DFT results

formula	space group	case	theory	remark	result
Y3Ni2CuAl3	-	thin (10-10)-oriented layer, about 12 Å thick (on the ordered crystal's own axes), with La for the outermost Y	PBEsol	-	D(E) averaged from about 0.2 eV below to about 0.2 eV above EF 0.777 states/eV per atom
Ta3Te2	No. 139	-	rev-vdW-DF2	-	V/N 22 Å³/atom
AmP	No. 225	-	HSE06	doubtful: the run may have ended in a false, metastable or unconverged electronic or spin state	D(E) averaged from about 0.2 eV below to about 0.2 eV above EF 0.752 states/eV per atom; spin polarisation of the electronic states near the Fermi level 96.95 %
Mn2FeTaO6	No. 146	-	r2SCAN	-	calculated widest band gap in the vicinity of the Fermi level 0.922 eV; calculated highest occupied to lowest unoccupied eigenvalue gap 0.922 eV